r2SCAN predicts that the (110) surface of GdCrO4 (I41/amd) (5.1 Å film) has an electron affinity of 5.0 eV.

r2SCAN predicts that the (11-20) surface plane of Ga2Al2N3P (#160) (4.9 Å thick film) has an electron affinity of 3.9 eV.

HSE06 gives the (11-20) surface plane of RbLiSnCl6 (#149) (9.7 Å thick film) an electron affinity of 4.7 eV.

r2SCAN gives the (010) surface plane of CsKC2 (#62) (8.8 Å thick film) an electron affinity of 0.6 eV.

r2SCAN gives the (11-20) surface plane of LaPbSbO6 (#149) (10.9 Å thick film) an electron affinity of 5.0 eV.

HISS+SOC gives the (100) surface of Cs2CdGeTe4 (I-42m) (13.5 Å film) an electron affinity of 3.7 eV.

LDA predicts that a nanosheet of VPO5 (#129) (2L) has an electron affinity of 6.3 eV.

vdW-DF predicts that the (11-20) surface plane of BaLaNO (#160) (11.3 Å thick film) has an electron affinity of 0.4 eV.

r2SCAN gives the (010) surface of Sc2InAl2N5 (Imm2) (4.4 Å film) an electron affinity of 2.2 eV.

HSE06 gives the (110) surface plane of CsUAuTe3 (#63) (4.2 Å thick film) (remark: doubtful: this k-mesh is coarse for a metal) an electron affinity of 3.0 eV.

PBEsol gives the (110) surface plane of Pb5SSe2Te2 (#107) (8.8 Å thick film) an electron affinity of 3.9 eV.

r2SCAN+D3(BJ) gives a sheet of PtSSe (R-3m) (4 layers) an electron affinity of 5.3 eV.

HSE06+D3 predicts that a nanosheet of Sb2SeTe2 (#11) (1 ML) has an electron affinity of 4.2 eV.

PBEsol predicts that the (010) surface plane of CuHgSI (#33) (8.3 Å thick film) has an electron affinity of 4.2 eV.

r2SCAN+D3(BJ) predicts that the (100) surface of AgCd2GaO4 (I-42m) (7.7 Å film) has an electron affinity of 6.1 eV.

vdW-DF-C09 gives a nanosheet of In2SeS an electron affinity of 4.5 eV.

PBEsol gives the (110) surface plane of cubic Li2S (16.1 Å thick film) an electron affinity of 2.0 eV.

HSE06+D3(BJ) predicts that a nanosheet of RhTeCl (#12) (1 ML) has an electron affinity of 4.1 eV.

HSE06 gives the (110) surface of SrReF6 (Fm-3m) (9.2 Å film) an electron affinity of 3.8 eV.

MS1 gives a nanosheet of CaSb2F12 (#2) (1 ML) an electron affinity of 5.2 eV.

MS-PBEl predicts that the (10-10) surface plane of AlGeO3 (#162) (16.8 Å thick film) has an electron affinity of 3.0 eV.

r2SCAN gives a neutral vacancy on the bromine sublattice (VBr) in a sheet of ScOBr (24-atom simulation cell) (remark: doubtful) an electron affinity of 3.8 eV.

r2SCAN+D3(BJ) predicts that the (100) surface of K2HOCl (P21/m) (12.1 Å film) has an electron affinity of 0.5 eV.

LDA gives the (101) surface plane of Zr2N2O (#139) (11.3 Å thick film) an electron affinity of 3.4 eV.

PBEsol gives the (11-20) surface plane of Mg2Cd3Se3Te2 (#160) (4.4 Å thick film) an electron affinity of 3.5 eV.

HSE06 gives the (11-20) surface of In2GeSTe2 (P3m1) (6.2 Å film) an electron affinity of 4.0 eV.

revTPSS gives the (110) surface plane of beta-ZnMoO4 (10.8 Å thick film) an electron affinity of 5.4 eV.

r2SCAN+D3(BJ)-ATM gives a neutral vacancy on the selenium sublattice (VSe) (site 1 of 5) in a sheet of TiSn4S5Se5 (30-atom simulation cell) an electron affinity of 5.2 eV.

rev-vdW-DF2 gives the (010) surface plane of CsPdBr3 (#12) (10.7 Å thick film) an electron affinity of 4.8 eV.

rVV10 gives a nanosheet of SnAt2 (#186) (3L) an electron affinity of 4.3 eV.

HSE06 predicts that the (110) surface of Lu2Ge2O7 (C2/m) (10.7 Å film) has an electron affinity of 2.6 eV.

PBEsol+D3(BJ)-ATM+SOC gives a nanosheet of USb2O6 (#12) (2L) an electron affinity of 4.5 eV.